Calculated properties

A Ga atom (bonded to 4 O; 3.86 Å from the defect) at an O vacancy (charge +2; the missing O was bonded to 2 Ga and 1 Zn; nearest metals Zn at 2.2 Å, Ga at 2.9 Å, Ga at 3.4 Å, Ga at 3.4 Å and Zn at 3.4 Å) in a-GaZnO (Ga:Zn = 2:1) was studied in DFT (r2SCAN) (remark: not checked against measurements; a learned potential made the glass; includes a lasting rearrangement of the glass; without the cell's charged background, about 0.2 eV higher per unit of positive charge; with the core hole its sign may differ), where its Ga 1s BE shift (initial state only) vs. mean Ga BE of the defect-free film equals 0.22 eV and its initial-state ΔBE(Ga 1s) vs. the same atom without the defect equals -0.09 eV. A Ga atom (bonded to 4 O; 3.72 Å from the defect) at an O vacancy holding two H (charge 0; as two H on metals; the missing O was bonded to 1 Ga and 3 Zn; nearest metals Zn at 1.6 Å, Ga at 2.0 Å, Zn at 2.2 Å, Zn at 2.3 Å and Ga at 3.3 Å) in a-GaZnO (Ga:Zn = 1:5) was studied in DFT (r2SCAN) (remark: not checked against measurements; a learned potential made the glass; with the core hole its sign may differ), where its Ga 1s BE shift (initial state only) vs. mean Ga BE of the defect-free film equals -0.18 eV and its initial-state ΔBE(Ga 1s) vs. the same atom without the defect equals -0.03 eV. Within DFT (r2SCAN), a Ga atom (bonded to 4 O; 3.67 Å from the defect) at an O vacancy (charge +2; the missing O was bonded to 1 In and 2 Ga; nearest metals Ga at 2.1 Å, In at 2.3 Å, Ga at 3.1 Å, Ga at 3.5 Å and In at 3.6 Å) in a-InGaO (In:Ga = 1:5) (remark: not checked against measurements; a learned potential made the glass; without the cell's charged background, about 0.2 eV higher per unit of positive charge; with the core hole its sign may differ) is found to have a Ga 1s BE shift (initial state only) vs. mean Ga BE of the defect-free film of 0.26 eV and an initial-state ΔBE(Ga 1s) vs. the same atom without the defect of 0.25 eV. A Ga atom (bonded to 6 O; 3.81 Å from the defect) at an O vacancy with one H 2.4 Å away (charge -1; as H on metal; the missing O was bonded to 3 Ga; the metals nearest to the vacant site are Ga at 1.4 Å, Zn at 2.0 Å, Ga at 2.3 Å, Zn at 3.0 Å and Ga at 3.2 Å) in amorphous indium gallium zinc oxide with an atomic ratio of In:Ga:Zn = 1:2:1 was studied in DFT (r2SCAN) (remark: not checked against measurements; a learned potential made the glass; metals trap two of the electrons, and in HSE06 such forms are almost never as stable as charge +1; without the cell's charged background, about 0.2 eV higher per unit of positive charge; with the core hole its sign may differ), where its Ga 1s BE shift (initial state only) vs. mean Ga BE of the defect-free film equals 0.26 eV and its initial-state ΔBE(Ga 1s) vs. the same atom without the defect equals -0.01 eV.